tetragonal Mg-Y-Lu compound Mg₃Y₂Lu [P4/mmm] / r²SCAN / lowest optical phonon frequency at Γ (imaginary shown as negative) 77.14 cm-1
monoclinic Zn₃Mg₃S₂Se₄ [Cm] / r²SCAN / static k value 8
tetragonal Ag₂BeSiTe₄ [I-42m] / HSE06 / lowest optical phonon frequency at Γ (imaginary shown as negative) 48.55 cm-1
CuScCl4 [I-4] / r²SCAN+D3(BJ) / static k value 5
Ga2AlSb3 [I-4m2], +3.6% uniaxial strain along [100] / r²SCAN / E_strain 9.494 meV/atom / tension-positive uniaxial stress 2.871 GPa
rhombohedral barium strontium ruthenium oxide (Ba₂SrRuO₆) [R-3] / HISS (remark: not the ground state) / largest single-site spin moment (m_max) 1.257 Bohr magnetons
orthorhombic Nb₂AsP [Imm2] / BEEF-vdW / DOS near E_F (about ±0.2 eV) 0.189 states/eV per atom / average band velocity magnitude at E_F 3.224 10⁵ m/s
sinoite (Si₂N₂O), +1.6% equibiaxial strain in (100), other strain components zero / HSE06 / computed smallest valence-to-conduction band gap at the same k-point 6.360 eV